First-principles data

compound	space group	functional	lowest optical phonon at the zone centre (negative if imaginary) [cm⁻¹]
CaSrS2O8	R-3, no. 148	PBEsol	58.21